We ran DFT-PBEsol on Fe2Co2Pd5Au3 in Cm and found that its volume is 14.2 Å³ per atom. When AuAg6 in R-3m (at 7.5 GPa) is calculated with DFT-PBEsol, the volume is 15.9 Å³ per atom. We ran DFT-HSE06 on La4GePTe2 in Imma (Imma order with 46% unlike pairs) (remark: doubtful: it includes the strain energy of another functional's geometry) and found that its energy relative to the P2/m order is 2.246 meV/atom. When ordered TaW0.8Mo0.2 in P4/mmm (uniaxial strain ε = +3% along [110]) is calculated with WC, the density of states within about 0.2 eV of the Fermi level is 0.668 states/eV per atom.